r2SCAN molecular dynamics gives the recoil ejection of F from the surface of m-HfO2(-111) fluorinated to 18.3 F atoms/nm² (F on top of the slab with 1 F-Hf bond to the surface, kicked 25° off the outward normal along a random unobstructed azimuth, 1.31 nm² lateral cell, 0 K) (remark: not checked against measurements) an estimated kinetic energy remaining in the outward motion of F once free of the surface, given a recoil of 8.179 eV of 0.19 eV, an estimated kinetic energy remaining in the outward motion of F once free of the surface, given a recoil of 8.848 eV of 0.69 eV and an estimated kinetic energy remaining in the outward motion of F once free of the surface, given a recoil of 11.38 eV of 2.72 eV.
r2SCAN with a full core hole predicts that an O atom (neighbours Zn at 1.96 Å (which has 4 O), In at 2.16 Å (5 O), In at 2.31 Å (5 O), In at 2.38 Å (6 O); 2.37 Å from the defect) at an O vacancy (charge +2; the missing O was bonded to 4 In; nearest metals In at 2.0 Å, In at 2.1 Å, In at 2.3 Å, In at 2.6 Å and In at 3.4 Å) in amorphous indium zinc oxide with an atomic In:Zn ratio of 2:1 (remark: such values missed their lab check; a learned potential made the glass) has a ΔE_onset (O K-edge XAS, relative to the same atom without the defect) of -0.26 eV and a shift in the center of gravity of the O K-edge absorption relative to the same atom without the defect of 0.08 eV.
r2SCAN+rVV10 predicts that the ZrS2 monolayer supported on a polar α-In2Se3-like In2Te3 monolayer ((2×2)/(√3×√3)R30° supercell, polar layer strained to match, polarization pointing toward ZrS2 on its tetrahedral side) (remark: not checked against measurements; rough, as the gap is nearly or fully closed) has a layer-layer binding energy of 13.66 meV/Å^2, an interlayer spacing d (between the facing atomic planes) of 3.440 Å, a ΔV (vacuum above minus vacuum below) of 0.345 V and a polar-layer-to-ZrS2 electron transfer per unit area of 16.28 ×10¹² cm⁻².
rev-vdW-DF2//r2SCAN+rVV10 gives the reaction O-Zr(NMe2)3* + H2 → O-ZrH(NMe2)2* + HNMe2 (co-reactant's ligand exchange; following O-H* + Zr(NMe2)4 → O-Zr(NMe2)3* + HNMe2; the grafted Zr is bonded to one O and one OH of the surface) on hydroxylated α-cristobalite SiO2(101) (single silanols, 4.9 OH/nm²) (cell area 1.63 nm²) (remark: r2SCAN+rVV10 missed its lab check on barriers; the starting surface has a lower form) a ΔE‡ relative to the adsorbed reactants of 0.94 eV, a ΔE‡ relative to separated reactants of 0.83 eV, a reverse barrier from the adsorbed products of 0.49 eV and an effective activation barrier E_eff (maximum height of any state above any preceding state, desorption included) of 1.37 eV.
HSE06 ΔSCF on r2SCAN geometries gives a Zn atom (neighbours O at 1.91, 1.97 and 1.99 Å; H at 1.73 Å; nearest metal In at 2.95 Å; 1.73 Å from the defect) at interstitial H (charge -1; as H on metal; nearest metals Zn at 1.7 Å, In at 1.9 Å, In at 3.1 Å, Zn at 3.2 Å and In at 3.2 Å) in amorphous InGaZnO_x (In/Ga/Zn molar ratio 4/1/1) (remark: not checked against measurements; a learned potential made the glass; usually not the lowest form at this charge; without the cell's charged background, about 0.2 eV higher per unit of positive charge) a Zn 2p core-level binding energy shift relative to the Zn average in the defect-free film of -0.28 eV.
PBEsol on HSE06 geometries predicts that tin replacing arsenic (Sn_{As}) in zinc-blende GaAs (charge 0, spin 1/2, about C1 symmetry, nucleus: As with 4 Ga at 2.45 to 2.47 Å, 4.05 Å from the atom with the most spin) (remark: probably depends on the cell's size; sensitive to the k-mesh; the isotropic part lacks core polarization; in a test radical the isotropic part was over 25% off the all-electron value) has an A_iso(⁷⁵As) of 11.7 MHz and a b(⁷⁵As) (anisotropic hf term, A∥ = a + 2b) of 16.7 MHz.
r2SCAN+rVV10//rev-vdW-DF2 gives NH3* on PF3-precovered Ru(0001), 2.9 PF3 nm⁻² (supercell area of 1.02 nm²) (remark: the same calculation in rev-vdW-DF2 missed its lab check on clean surfaces) an adsorption energy E_ads (negative = bound) of -1.47 eV and a ΔE_ads relative to the clean surface (positive = weaker adsorption) of -0.16 eV.
r2SCAN+rVV10 predicts that the reaction Fe* + 2 HCl(g) + 2 CO(g) → FeCl2(CO)2(g) + H2(g) at the added Fe atom (originally bonded to 4 Fe) on Fe(110) with an adatom (1.44 nm² cell) (remark: not checked against measurements) has a ΔE_overall per atom removed of -1.83 eV.
HSE06 ΔSCF gives an O atom (bonded to 3 Zn at 2.00 to 2.07 Å and 1 In at 2.17 Å; 6.0 Å from the defect's centre; 6.9 Å into the amorphous InGaZn4O7 from the interface) at N on O's site with added H (charge +3; spin moment 1 μB; 5.8 Å into the amorphous InGaZn4O7 from the interface) in a stack of Al2O3 on InGaZn4O7 (both amorphous) (remark: atoms' shifts narrowly missed their lab check; one small model of the interface; the mean of any spin-split line; includes a wider rearrangement of the stack; atoms move off their sites) an O 1s core-level shift (CLS) referenced to the same atom in the defect-free cell of 0.66 eV.
HISS predicts that interstitial H near the interface of Si3N4 on the polar faces of Al0.25Ga0.75N (5.7 Å into the amorphous Si3N4 from interface 2, the N face, (000-1), of Al0.25Ga0.75N against Si3N4, bonded to 1 N at charge +1, bonded to 1 Si at charge -1) (remark: one site in one model; its rebonding leaves an atom further out short of a bond; the defect moves or rebonds away from this site; the H stays a proton, with its electrons on the stack's own atoms; its depth differs with its charge; the same calculation in HSE06 missed its lab check) has an effective U for charge state 0 of -4.04 eV.
RPBE on rescaled rev-vdW-DF2 geometries predicts that interstitial C in the subsurface region of the Si-terminated C49 TiSi2(021) surface (axes a < c < b, 1.2 C atoms/nm², most stable site 2.37 to 4.73 Å deep) (remark: the same calculation in rev-vdW-DF2 missed its lab check on pure metals; the real surface would probably be partly covered by its own adatoms) has an E_abs (C reference: CH4(g) − 2 H2(g), exothermic if < 0) of 3.41 eV and a relative energy (on-surface carbon taken as zero) of 1.76 eV.
PBEsol on r2SCAN+rVV10 geometries gives a shorted capacitor of wurtzite AlN (0001) between Ti-ended TiN(111) electrodes (8 cation planes thick, rock-salt TiN strained to fit the film, abrupt single-domain model, with 1/3 N added for each outermost cation at its top interface, polarized toward the top interface) (remark: not checked against measurements; sensitive to spin in the reference capacitor) a change in conduction band offset at the top electrode relative to the stoichiometric interface of 0.51 eV.